hexagonal CuAuO₂(10-10) slab (P6₃/mmc, No. 194), 5.2 Å thin film by DFT (PBEsol) -> theoretical energy band gap 0.00 eV
Zr3NbC2N2 (P-6m2) by HISS -> theoretical energy band gap 0.00 eV
hexagonal Sc₃Ir₂In₃ (P-62m, No. 189) by DFT (r2SCAN) -> theoretical energy band gap 0.00 eV
Ag4SiO4 (P42/n), (001) surface, 9.3 Å film by hybrid DFT (HSE06) -> theoretical energy band gap 1.48 eV
MgRuNiGa (F-43m) by optB86b-vdW -> theoretical energy band gap 0.00 eV
tetragonal Ti₅ZnGa₂(100) slab (I4/mmm, No. 139), 6.0 Å thin film by hybrid DFT (HSE06) -> theoretical energy band gap 0.00 eV
tetragonal RaBe₂P₂(100) slab (I4/mmm, No. 139), 11.3 Å thin film by hybrid DFT (HSE06) -> theoretical energy band gap 0.99 eV
orthorhombic TiNb₅Mo₆(001) slab (Immm, No. 71), 6.8 Å thin film by hybrid DFT (HSE06) -> theoretical energy band gap 0.00 eV
AuBi2Sb (R-3m), (10-10) surface, 6.2 Å film by DFT (PBEsol) -> theoretical energy band gap 0.00 eV
tetragonal Fe₅CoNi₄(110) slab (P4/mmm, No. 123), 3.5 Å thin film by HSE12s -> theoretical energy band gap 0.00 eV
Rb3Li2I5 (Immm), (010) surface, 9.1 Å film by HISS -> theoretical energy band gap 4.48 eV
layered hexagonal MgMoN₂ by hybrid DFT (HSE06) -> theoretical energy band gap 1.26 eV